Simulation summary

[DFT-PBEsol] Rb2NiF6 [Fm-3m], (110) surface, 5.9 Å film: ionisation energy = 7.67 eV
[PBE+D3(BJ)] TiHf2Se6 [P-3m1], vanadium atom occupying a Ti lattice site, substitution level 1/4: ΔE_sub = 1.68 eV
[PBE+D3(BJ)] MoW3Se8 [Pmm2], Br_Se (site 2 of 4), substitution level 1/16: lattice constant a = 3.270 Å, lattice parameter b = 12.77 Å, c-axis lattice parameter = 5.664 Å, average distance from the dopant site to its 3 nearest neighbors = 2.622 Å, per-atom volume change ΔV/V0 = -0.329 %
[DFT-r2SCAN] wurtzite SiGe(10-10) surface [P63mc], 16.9 Å thick hydrogen-passivated film: distance between the slab's top and bottom atomic planes, not counting H = 14.57 Å, minimum pair distance r_min (H atoms omitted) = 2.386 Å
[DFT-r2SCAN] CoVSi [F-43m], Fe_Co, substitution level 1/16: ΔE_sub = 1.23 eV
[DFT-PBE] GeSiO4(0 0 1) surface [P21], 21.4 Å slab: electron affinity χ = 5.34 eV
[PBE0+D3(BJ)-ATM] AlScGa4In2O12 [P1] (remark: doubtful: it includes the strain energy of another functional's geometry): ΔE_mix vs. Cm InGa2AlO6 and Cm InGa2ScO6 = 5.586 meV per atom
[PBE+D3(BJ)] Ga2SeS [P3m1], free-standing 2D crystal, 2-layer: cleavage energy = 0.30 J/m2
[DFT-PBEsol] MoZrP2(11-20) surface [P-6m2], 9.9 Å slab: mean NN distance = 2.449 Å, distance between the top and bottom atomic planes of the slab = 8.221 Å, minimum atomic pair distance r_min = 2.361 Å
[PBE+D3(BJ)] RbLaCl4 [R-3m]: E_f = -2.55 eV atom⁻¹
[DFT-PBE] silicon(IV) sulfide, (110)-cut slab, around 14 angstroms thick, outermost sulfur swapped out for tellurium: ionisation energy = 5.79 eV
[DFT-PBE] NiPtGe2(0 1 0) surface [P21/m], 7.2 Å slab: theoretical bandgap = 0.00 eV
[HSE06@PBE] ZnMgTe2 [Cm]: theoretical bandgap = 2.17 eV
[DFT-PBEsol] TeSe(1 1 0) surface [P4/mmm], 11.6 Å slab: work function = 4.83 eV
[DFT-PBEsol] Tl2FeGeTe4 [I-42m], (100) surface, 12.3 Å film: γ_surf = 0.20 J/m2
[DFT-PBEsol] CdAg3(0001) surface [P63/mmc], 7.2 Å slab: theoretical bandgap = 0.00 eV